First-principles data

Calculations on Cr replacing Al at an edge-type threading dislocation with an a-type Burgers vector in AlN (space group P63mc, No. 186) (Burgers vector 1/3⟨11-20⟩, line along [0001], glide plane (1-100), core structure: 4 ring, one defect per 10.0 Å of line) with DFT-r2SCAN yield a distance between Cr and its closest neighboring atom at the core, charge 0 of 2.07 Å, a Loewdin partial charge of the chromium atom at the dislocation core, for overall defect charge 0 of 1.36 e, a m_Hirshfeld(Cr) at the dislocation core, q = 0 of 2.85 Bohr magnetons, a core-centre distance of the minimum-energy site, charge 0 of 0.2 Å and a percentage excess in Voronoi volume, in the pristine core, at its preferred site in charge state 0 of 8.5 %.

Calculations on an adlayer of atomic B on Ir(100) (1.19 nm² cell) with rev-vdW-DF2 (remark: the surface itself rearranges; may be far too high, as forms that rebuild the surface were set aside) yield a work function at an adsorbate density of 19.3 nm⁻² of 5.06 eV and a Δq_Bader per adsorbate (mean, negative for electron gain) at 19.3 nm⁻² of 0.33 e.

With DFT (LDA), we obtain for the polar Pca2₁ phase of HfO2 with 6.25 cat.% Ba and 6.25 cat.% W (zero stress, single Hf28Ba2W2O64 SQS, homogeneous polarization switching via the tetragonal phase) (remark: the same calculation in r2SCAN+rVV10 missed its lab check; real films switch at far lower fields) a homogeneous-switching coercive field from the path's steepest slope, forward of 8.5 MV/cm and a theoretical intrinsic coercivity from the steepest slope of the polarization-reversal path, backward of 10.2 MV/cm.

With DFT-HSE06, we obtain for Ir on Ga's site in zinc-blende GaP (space group F-43m) (net spin 3 μB at charge -1 and 2 μB at charge -2) (remark: the spin is unsure; from an extrapolated curve; such barriers missed their lab check, and real ones can be far lower) a classical electron capture barrier at charge -1 from the configuration coordinate diagram of 0.06 eV.

Calculations on an O atom (bonded to 2 In and 1 Ga; 2.56 Å from the defect) at an O vacancy (charge 0; the missing O was bonded to 1 In and 2 Ga; nearest metals Ga at 1.5 Å, Ga at 1.6 Å, In at 2.3 Å, Zn at 2.9 Å and Zn at 2.9 Å) in In-Ga-Zn oxide (amorphous, 1:2:1 metal atomic ratio) with HSE06 on r²SCAN geometries (remark: such values missed their lab check; a learned potential made the glass) yield a ¹⁷O quadrupolar coupling constant C_Q of 6.93 MHz.

Calculations on the reaction NH3(g) + CH3* → NH2* + CH4(g) (exchange with a surface group; the molecule's H atom bonds to the surface group's C atom, and the rest of the molecule stays on the surface) at a surface B atom next to N on otherwise clean (10-10)-oriented GaN surface (H bonded to a neighbouring N, A = 1.32 nm² per cell) with r²SCAN+rVV10 yield a transition-state Bader charge of the reacting B atom of 2.15 e, a transition-state Bader charge of the reacting C atom of -0.41 e, a transition-state Bader charge of the reacting N atom of -1.25 e and a transition-state Bader charge of the reacting H atom of 0.38 e.

With RPBE//r²SCAN+rVV10, we obtain for the etch step (*O)3Si(OH) + HF(g) + H2O(g) → (*O)2SiF(OH) + *OH + H2O(g) (HF breaking the Si-O back bond, with H2O as the proton's relay) on amorphous SiO2 surface bearing 4.1 OH per square nanometre (initial d(Si–O) = 1.60, 1.63, 1.64, 1.64 Å at one Si site, 1.45 nm² supercell) (remark: not checked against measurements; a better way to the gas may need less; one patch of a glass that a learned potential made; one site of one small amorphous model; the surface is metastable, as it has a lower form) a desorption energy of the product molecule of 0.38 eV.

Calculations on the OCCHCO* fragmentation step giving CHCO* + CO* on an Rh(100) slab with optB88-vdW//rev-vdW-DF2 (remark: not checked against measurements) yield an energy change of the surface reaction, each species adsorbed on its own of -0.96 eV.

Calculations on an O atom (bonded to 3 Ga at 1.87 to 1.91 Å) (the higher in coupling of 2 such) in am-Ga2O3 (defect-free quenched configuration #7) with HSE06 on r²SCAN geometries (remark: such values missed their lab check; a learned potential made the glass) yield a ¹⁷O quadrupolar coupling constant C_Q of 7.16 MHz.

With harmonic transition-state theory on RPBE//rev-vdW-DF2, we obtain for the reaction Si2H6* → 2 SiH3* on Ni/Si-terminated NiSi(111) precovered with 2.6 PF3 per nm² (1.16 nm² of surface per periodic cell) (remark: the surface itself rearranges; the layer rearranges into a higher form than its reference, and a lower one may exist) a log10 of the backward rate constant in site⁻¹ s⁻¹ at 300 °C and unit coverages of -6.8.

Calculations on TaCl5 adsorbed on bare Pt(111) (coverage 0.94 per nm², intact) with r²SCAN+rVV10 (remark: this method missed its lab check) yield an E_ads (negative for stable adsorption) of -2.26 eV.

With PBEsol on r²SCAN geometries, we obtain for a substitutional Si atom (Si_Ag) in Ag (space group Fm-3m, No. 225) (remark: not checked against measurements) a heat of solution of Si from bulk silicon of 0.11 eV.